Computed values

A disordered solid solution of As2S2.625O0.375 (P2_1/c) was studied in r²SCAN+rVV10, where its avg. NN spacing (As–S) equals 2.27 Å and its avg. NN spacing (As–O) equals 1.81 Å.
A disordered solid solution of GaRhO3 (R-3c) was studied in DFT (r2SCAN), where its avg. NN spacing (Ga–O) equals 2.01 Å and its avg. NN spacing (Rh–O) equals 2.05 Å.
Within DFT (r2SCAN), a disordered solid solution of GdSc0.5Ga0.5O3 (Pnma) is found to have an avg. NN spacing (Ga–O) of 2.01 Å and an avg. NN spacing (Sc–O) of 2.08 Å.
A random alloy of RuSi0.233Al0.767 (Pm-3m) was studied in DFT (r2SCAN), where its avg. NN spacing (Ru–Si) equals 2.52 Å and its avg. NN spacing (Ru–Al) equals 2.58 Å.
A random alloy of ZnSnSbAs (I-42d) was studied in r²SCAN+rVV10, where its avg. NN spacing (Zn–Sb) equals 2.62 Å, its avg. NN spacing (Zn–As) equals 2.47 Å, its avg. NN spacing (Sn–Sb) equals 2.80 Å and its avg. NN spacing (Sn–As) equals 2.64 Å.
Within DFT (r2SCAN), a disordered solid solution of Ir0.067Ga0.933As (F-43m) is found to have an avg. NN spacing (Ga–As) of 2.46 Å and an avg. NN spacing (Ir–As) of 2.38 Å.
A disordered solid solution of Mg0.5Zn0.5Al2O4 (Fd-3m) was studied in DFT (r2SCAN), where its avg. NN spacing (Zn–O) equals 1.95 Å and its avg. NN spacing (Mg–O) equals 1.94 Å.
Within DFT (r2SCAN), a disordered solid solution of Ca2GaAlO5 (Ima2) is found to have an avg. NN spacing (Ga–O) of 1.94 Å and an avg. NN spacing (Al–O) of 1.87 Å.
Within r²SCAN+rVV10, a disordered solid solution of Hf0.143Pt0.857Se2 (P-3m1) is found to have an avg. NN spacing (Pt–Se) of 2.52 Å and an avg. NN spacing (Hf–Se) of 2.67 Å.
Within r²SCAN+rVV10, a disordered solid solution of WTe0.121S1.879 (R3m) is found to have an avg. NN spacing (W–S) of 2.41 Å and an avg. NN spacing (W–Te) of 2.70 Å.
Within DFT (r2SCAN), a random alloy of Ti0.5Lu0.5B2 (P6/mmm) is found to have an avg. NN spacing (Ti–B) of 2.48 Å and an avg. NN spacing (Lu–B) of 2.53 Å.
Within DFT (r2SCAN), a disordered solid solution of Sr4Hf1.429Ti1.571O10 (I4/mmm) is found to have an avg. NN spacing (Hf–O) of 2.06 Å and an avg. NN spacing (Ti–O) of 1.97 Å.
Within DFT (r2SCAN), a random alloy of CuAl0.367Sc0.633O2 (P63/mmc) is found to have an avg. NN spacing (Al–O) of 1.94 Å and an avg. NN spacing (Sc–O) of 2.10 Å.
A random alloy of Ir0.25Rh0.75O2 (P42/mnm) was studied in DFT (r2SCAN), where its avg. NN spacing (Ir–O) equals 1.96 Å and its avg. NN spacing (Rh–O) equals 1.97 Å.
Within DFT (r2SCAN), a disordered solid solution of Cu2Ti0.25La0.75In (Fm-3m) is found to have an avg. NN spacing (Cu–Ti) of 2.61 Å and an avg. NN spacing (Cu–La) of 3.04 Å.
A random alloy of Ti0.25Cr0.75Rh3 (Pm-3m) was studied in DFT (r2SCAN), where its avg. NN spacing (Ti–Rh) equals 2.69 Å and its avg. NN spacing (Cr–Rh) equals 2.68 Å.
Within DFT (r2SCAN), a disordered solid solution of CuGa0.633Sc0.367O2 (R-3m) is found to have an avg. NN spacing (Sc–O) of 2.10 Å and an avg. NN spacing (Ga–O) of 2.00 Å.
A disordered solid solution of Ru0.267Ga0.733P (F-43m) was studied in DFT (r2SCAN), where its avg. NN spacing (Ga–P) equals 2.36 Å and its avg. NN spacing (Ru–P) equals 2.26 Å.
Within DFT (r2SCAN), a disordered solid solution of Mn0.25Be0.75Se (F-43m) is found to have an avg. NN spacing (Be–Se) of 2.26 Å and an avg. NN spacing (Mn–Se) of 2.49 Å.
A random alloy of Sn0.857Nb0.143Se2 (P-3m1) was studied in r²SCAN+rVV10, where its avg. NN spacing (Sn–Se) equals 2.72 Å and its avg. NN spacing (Nb–Se) equals 2.63 Å.
A disordered solid solution of ZrS1.125Se1.875 (P2_1/m) was studied in r²SCAN+rVV10, where its avg. NN spacing (Zr–Se) equals 2.78 Å, its avg. NN spacing (Zr–S) equals 2.71 Å, its average Se–Se nearest-neighbor distance equals 2.34 Å, its avg. NN spacing (Se–S) equals 2.22 Å and its average S–S nearest-neighbor distance equals 2.07 Å.
Within DFT (r2SCAN), a random alloy of Pt0.5Pd0.5S (P42/m) is found to have an avg. NN spacing (Pt–S) of 2.34 Å and an avg. NN spacing (Pd–S) of 2.35 Å.
Within DFT (r2SCAN), a disordered solid solution of TiZrInN (P6_3/mmc) is found to have an avg. NN spacing (Ti–N) of 2.12 Å and an avg. NN spacing (Zr–N) of 2.25 Å.
A random alloy of Sn0.75Ir0.25O2 (P42/mnm) was studied in DFT (r2SCAN) (remark: Its Ir was calculated without spin, though such an ion may have a moment. In our three tests the state with spin was the lower, so these values may be a wrong state's), where its avg. NN spacing (Sn–O) equals 2.06 Å and its avg. NN spacing (Ir–O) equals 2.01 Å.
A random alloy of Ni2Si0.875Ge0.125O4 (Fd-3m) was studied in r²SCAN+U, where its avg. NN spacing (Si–O) equals 1.66 Å and its avg. NN spacing (Ge–O) equals 1.77 Å.
Within DFT (r2SCAN), a random alloy of Cd0.733Sr0.267CN2 (R-3m) is found to have an avg. NN spacing (Cd–N) of 2.39 Å and an avg. NN spacing (Sr–N) of 2.58 Å.
Within DFT (r2SCAN), a disordered solid solution of MgSi0.375Ge0.625As2 (I-42d) is found to have an avg. NN spacing (Ge–As) of 2.43 Å and an avg. NN spacing (Si–As) of 2.36 Å.
A disordered solid solution of Ir0.75Bi1.25Te3 (R-3m) was studied in r²SCAN+rVV10, where its avg. NN spacing (Bi–Te) equals 3.15 Å and its avg. NN spacing (Ir–Te) equals 2.72 Å.
A disordered solid solution of SiSe1.778S0.222 (Ibam) was studied in r²SCAN+rVV10, where its avg. NN spacing (Si–S) equals 2.14 Å and its avg. NN spacing (Si–Se) equals 2.28 Å.
Within DFT (r2SCAN), a random alloy of W0.75Fe0.25 (Im-3m) is found to have an average W–W nearest-neighbor distance of 2.70 Å, an avg. NN spacing (W–Fe) of 2.68 Å and an average Fe–Fe nearest-neighbor distance of 2.64 Å.
A disordered solid solution of FeNi0.5Pd0.5 (P4/mmm) was studied in DFT (r2SCAN), where its avg. NN spacing (Fe–Pd) equals 2.63 Å, its avg. NN spacing (Fe–Ni) equals 2.57 Å, its average Pd–Pd nearest-neighbor distance equals 2.67 Å, its avg. NN spacing (Pd–Ni) equals 2.61 Å and its average Ni–Ni nearest-neighbor distance equals 2.57 Å.
Within DFT (r2SCAN), a disordered solid solution of GdSc0.75Ga0.25O3 (Pnma) is found to have an avg. NN spacing (Ga–O) of 2.02 Å and an avg. NN spacing (Sc–O) of 2.09 Å.